{"compound": "rhombohedral Ga3BP4", "space_group": "R3m, No. 160", "method": "r²SCAN+D3(BJ)-ATM", "CBM effective mass [m_e]": 0.24}
{"compound": "C15 Pd2Sr", "method": "SevenNet-l3i5 (machine-learned potential)", "ΔH_f [eV atom⁻¹]": -0.65}
{"compound": "rhombohedral Mg6SeTe5", "space_group": "R3, No. 146", "method": "r²SCAN+D3(BJ)", "⟨ε_∞⟩": 4.871, "n_∞ (orientational average)": 2.207, "signed birefringence (n_ε − n_ω)": 0.024}
{"compound": "tetragonal Ag2AuMg3", "space_group": "P4/mmm, No. 123", "method": "PET-MAD-S 1.6 (machine-learned potential)", "lowest optical phonon frequency at Γ (imaginary shown as negative) [cm-1]": 66.80}